Calculated properties

With GGA-PBEsol, we obtain for AsNbO₄ (space group Pnna) an energy of formation of -2.06 eV per atom.